Task: estimate the r2SCAN result for orthorhombic CaAu5GaGe in Imm2 (remark: doubtful: the cell and its end members may not have kept one structure).
Answer: enthalpy of mixing ΔH_mix from the Immm end members CaAu5Ga2 and CaAu5Ge2 0.564 meV/atom